Crystal & Space group & Case & Theory & Remark & Result \\
\hline
OH/H-terminated Si$_{0.5}$Ge$_{0.5}$(100) (OH on Si and H on Ge of each dimer, alternating sides along the row) & - & Mo atom (in F6Mo; bonded to 6 F, and to Ge of the surface) of reacted MoF6 (split into F5Mo (on Ge) and F (on Si)), adsorbed at a surface density of 0.82 × 10¹⁴ per cm² & PBEsol ΔSCF on r²SCAN+rVV10 geometries & not checked against measurements; one random arrangement of the alloy; other products may be lower; less sure, as electrons probably drifted into a level that the hole pulls down; functionals disagree widely; less sure for a transition metal in a compound & core-level Mo 3d5/2 binding-energy shift (relative to Mo bonded to 6 F in gaseous MoF6) -7.32 eV \\
gas-phase dissociative electron attachment e⁻ + TiH(vinyl)3 → TiH(vinyl)2 + C2H3⁻ & - & - & PBE0-D3(BJ)//ωB97X-D3(BJ) & not checked against measurements & thermochemical threshold energy at 0 K 2.21 eV \\
Si3N4 on the polar faces of GaN & - & N atom (bonded to 2 Si at 1.73 to 1.74 Å and 1 Ga at 1.88 Å; 2.9 Å from the defect's centre; 1.1 Å into the amorphous Si3N4 from the interface at the Ga face (0001) of GaN) at an N dangling bond (backed by two Si and one Ga) (charge -1; 1.3 Å into the amorphous Si3N4 from the interface at the Ga face (0001) of GaN) in a stack & r²SCAN ΔSCF on HSE06 geometries & atoms' shifts narrowly missed their lab check; one small model of the interface & core-level N 1s binding-energy shift (relative to the same atom without the defect) -0.55 eV \\
reaction NH$_{3}$* + F* → NH$_{2}$* + HF* on Ni/Si-terminated NiSi(010) (axes b < a < c) & - & - & harmonic transition-state theory on RPBE//rev-vdW-DF2 & - & log10 of the forward rate constant in s⁻¹ (200 °C, per site at unit coverages) -0.2; log10 of the forward rate constant in s⁻¹ (300 °C, per site at unit coverages) 2.4; log10 of the forward rate constant in s⁻¹ (400 °C, per site at unit coverages) 4.3; log10 of the backward rate constant in s⁻¹ (300 °C, per site at unit coverages) 13.1 \\
reaction (CH3)2NNH2* → N(CH3)2* + NH2* on Mo(110) precovered with 2.3 (EtCp) per nm² & - & slab area 1.75 × 10⁻¹⁴ cm² per cell & harmonic transition-state theory on r²SCAN+rVV10//rev-vdW-DF2 & the same calculation in rev-vdW-DF2 missed its lab check on clean surfaces' barriers; any barrier to entering the layer is left out; may be too fast, as any rise to the separated fragments isn't counted & log10 of the reaction probability per collision from the gas (300 °C, if the layer doesn't block it) -0.7 \\
free-standing fluorite-type CeO$_{2}$ (Fm-3m) nanosheet with (111) faces and 6 cation layers & - & 2 Gd_Ce and 1 V_O in a bare 1×2 cell of 102 Å², dopants in the first subsurface cation layer & LDA on r²SCAN+rVV10 geometries & the same calculation in r2SCAN+rVV10 missed its lab check & segregation energy from the film's middle (negative if favorable) -0.179 eV per Gd \\
alpha-Al$_{2}$O$_{3}$ & - & Se$_{\mathrm{O}}$ center, charge +1, spin 1/2, about C2 symmetry, nucleus: Al with 5 O at 1.75 to 2.11 Å and 1 Se at 2.18 Å, 2.18 Å from the atom with the most spin, mean of 2 alike & PBEsol on HSE06 geometries & this charge is never the stable one & quadrupole coupling eQVzz/h of ²⁷Al -12.7 MHz; net spin on the atom (in its Voronoi cell) 0.000 electrons \\
HfSiO4 & I41/amd & N on O's site next to Y on Hf's site, charge 0, spin 1, about Cs symmetry, nucleus: O with 1 Si at 1.58 Å, 1 Hf at 2.13 Å and 1 Y at 2.38 Å, 2.61 Å from the atom with the most spin & PBEsol on HSE06 geometries & - & isotropic ¹⁷O hyperfine coupling a -1.69 MHz; axial ¹⁷O hyperfine coupling b (A∥ = a + 2b) -3.26 MHz; quadrupole coupling eQVzz/h of ¹⁷O -2.69 MHz; net spin on the atom (in its Voronoi cell) 0.058 electrons \\
SiO2 on Si0.75Ge0.25(110) strained to Si & - & Si dangling bond (backed by three Si, a centre of the Pb family) near the interface, 0.7 Å into the Si0.75Ge0.25 from interface 2, total charge 0, reaction: Si• + HF → Si-F + H & DFT-r2SCAN & one path at one site in one model; the released atom ends up bonded, not free; not checked against measurements & forward barrier 0.94 eV; reverse barrier 1.23 eV; reaction energy (final less initial state) -0.29 eV \\
amorphous In-Zn mixed oxide with a molar In-to-Zn ratio of 1:5 & - & O atom (neighbours Zn at 1.92 Å (which has 4 O), Zn at 1.94 Å (4 O), Zn at 2.04 Å (4 O), Zn at 2.11 Å (5 O)), pristine, quenched model 5, 1 eV broadening, energies calibrated against the measured ZnO peak & r²SCAN with half a core hole & not checked against measurements; a learned potential made the glass & peak cross-section of the O K-edge absorption (1st of 3 peaks) 1.02 Mb; peak cross-section of the O K-edge absorption (2nd of 3 peaks) 1.01 Mb; peak cross-section of the O K-edge absorption (3rd of 3 peaks) 0.54 Mb \\
gas-phase protolysis MoO2(acac)2 + H2O2 → MoO2(acac)(OOH) + Hacac & - & Hacac: acetylacetone (enol), acac: acetylacetonate & PW6B95-D3(BJ)//ωB97X-D3(BJ) & the same calculation in ωB97M-V missed its lab check on transition metals' reaction enthalpies & reaction enthalpy at 298 K 26.7 kJ/mol \\
the aqueous cleavage of the Si-O bond of Si(OSiH3)(OH)2-OSiH3 (a cluster model of SiO2) by HF2⁻ & - & 2 further explicit waters, etchant at 1 mol/L, associative path & ωB97M-V/C-PCM//B3LYP-D4 & this method missed its lab check & Gibbs energy barrier at 25 °C (largest rise from the reactants or any minimum reached first) 44.0 kJ/mol; log10 of the Eyring rate per bond in s⁻¹ (25 °C, 1 mol/L of etchant) 5.1 \\
hexagonal TaSi$_{2}$ & P6$_{2}$22 & C40, tension ∥ [2-1-10], all other σ$_{ij}$ = 0 & DFT-PBEsol & - & true tensile stress (at 15% tensile strain) 29.4 GPa; true tensile stress (at 17.5% tensile strain) 30.3 GPa; true tensile stress (at 20% tensile strain) 30.2 GPa; true tensile stress (at 22.5% tensile strain) 29.5 GPa \\
monoclinic ZrO2 & P21/c & Sc on Zr's site next to a vacancy of O, charge 0, spin 1/2, on the O site with 3 Zr at a mean 2.09 Å, about C1 symmetry, nucleus: Zr with 6 O at 2.04 to 2.26 Å, 3.45 Å from the atom with the most spin & DFT-HSE06 & hardly checked against measurements for such a metal; much of the isotropic part may be the PAW potential's error; the isotropic part is numerically unsure by about 3 MHz; the orbital term is left out, and may be large; the isotropic part lacks core polarization & isotropic ⁹¹Zr hyperfine coupling a -38.8 MHz \\
α-cristobalite SiO$_{2}$(101) surface with 4.9 single silanol groups per nm² & - & band of the O-H stretch of hydrogen-bonded OH bonded to Si (the 4th highest in wavenumber of 4 such; one mode per cell) at the reacting site before the step Si-O-H* + HfCl4 → Si-O-HfCl3* + HCl (earlier: SiCl4 binds at O-H and loses Cl as HCl, then H2O replaces the grafted group's Cl with OH, releasing HCl (three times)), cell area 1.6 nm² & rev-vdW-DF2 & - & mean length of the stretching bonds 0.993 Å \\
interstitial H in the near-interface region of the Al$_{2}$O$_{3}$/Al$_{0.25}$Ga$_{0.75}$N(0001) system & - & 2.1 Å into a-Al$_{2}$O$_{3}$ from interface 2, N-face Al$_{0.25}$Ga$_{0.75}$N(000-1)/a-Al$_{2}$O$_{3}$, bonded to 1 O for q = +1, to 2 Al for q = -1, E$_{F}$ = VBM of Al$_{0.25}$Ga$_{0.75}$N, relative to H$_{2}$ molecules & HISS & one site in one model; its depth differs with its charge; not checked against measurements & formation energy (charge -1) 4.30 eV \\
alpha-Bi$_{2}$Te$_{3}$ & - & K$_{\mathrm{i}}$ center & r²SCAN+rVV10 with HSE06 band edges & a lower state may be missing; this method missed its lab check & highest stable charge 1 e; lowest stable charge 0.00 e \\
cubic ordered Ga$_{0.875}$Al$_{0.125}$As & F-43m & Ca$_{\mathrm{Al}}$ center, alloy with ordered site occupancies & DD-RSH-CAM & this charge state isn't settled & distance from the Ca atom to its nearest neighbour, As (charge +1) 2.74 Å; displacement of the Ca atom from the lattice site (charge +1) 0.82 Å; distance from the Ca atom to its nearest neighbour, As (charge 0) 2.72 Å; displacement of the Ca atom from the lattice site (charge 0) 0.57 Å; distance from the Ca atom to its nearest neighbour, As (charge -1) 2.71 Å; displacement of the Ca atom from the lattice site (charge -1) 0.09 Å \\
trigonal W$_{2}$C & P-31m & interstitial germanium (Ge$_{\mathrm{i}}$) diffusion & DFT-r2SCAN & not checked against measurements & migration barrier (within the (001) plane) 0.83 eV; migration barrier (in all three dimensions) 2.38 eV; solution energy at the highest saddle (against bulk Ge) 6.11 eV \\
zirconium incorporated substitutionally at one lattice site 4.0 Å into ferromagnetic nickel from its (111) surface & - & - & RPBE on rescaled rev-vdW-DF2 geometries & the same calculation in rev-vdW-DF2 missed its lab check on pure metals & substitution energy (Zr taken from solid Zr, Ni returned to ferromagnetic solid Ni) -0.81 eV \\
bare TiN(100) & - & ordered monolayer of the phosphonic acid C11H25O4P (R-PO(OH)2 → RPO3H* + ½ H2, R = 11-hydroxyundecyl), 4.48 molecules per nm², 2 per cell & rev-vdW-DF2 & not checked against measurements & reaction energy per molecule (from the uncoated surface and the gas, negative if favourable) -4.02 eV; reaction energy per area (from the uncoated surface and the gas, negative if favourable) -18.0 eV/nm²; work function of the uncoated surface 3.19 eV \\
N$_{2}$/NiAl(100) (Al-terminated) & - & - & rev-vdW-DF2 & - & shortest bond from adsorbate N to surface Al 1.89 Å; shortest bond from adsorbate N to surface Ni 2.25 Å; N-N bond length within the adsorbate 1.42 Å \\
normal Si-O bond in the near-interface region of SiO$_{2}$ on Si-strained Si$_{0.5}$Ge$_{0.5}$(001) & - & 0.6 Å into the Si0.5Ge0.5 from interface 1, total charge 0, reaction: Si-O + HF → Si-F + H-O & DFT-r2SCAN & one path at one site in one model; not checked against measurements & energy of the initial state relative to the neutral site alone and HF in the gas -0.02 eV; energy of the transition state relative to the neutral site alone and HF in the gas 1.00 eV; energy of the final state relative to the neutral site alone and HF in the gas 0.58 eV \\
ligand redistribution Ti(CH$_{3}$)Cl$_{3}$(g) + AlI$_{3}$(g) → Ti(CH$_{3}$)Cl$_{2}$I(g) + AlClI$_{2}$(g) & - & - & collision-limit rate theory on CCSD(T)//ωB97X-D3(BJ) & not checked against measurements; no saddle was found, and the real rate may be far lower & log10 of an upper bound on the rate constant in cm³ molecule⁻¹ s⁻¹ (100 °C, high-pressure limit) -9.7; log10 of an upper bound on the rate constant in cm³ molecule⁻¹ s⁻¹ (200 °C, high-pressure limit) -9.7; log10 of an upper bound on the rate constant in cm³ molecule⁻¹ s⁻¹ (300 °C, high-pressure limit) -9.6; log10 of an upper bound on the rate constant in cm³ molecule⁻¹ s⁻¹ (400 °C, high-pressure limit) -9.6 \\